First-principles data

diamond-cubic germanium in Fd$\bar{3}$m, Zr$_{Ge}$ defect, at the measured lattice, charge 0, atom: Ge with 3 Ge at 2.41 to 2.53 Å and 1 Zr at 2.57 Å, 2.6 Å from the defect | DFT-r2SCAN | Ge Bader charge q (ground state) -0.33 e | change in Ge Bader charge relative to the perfect crystal -0.33 e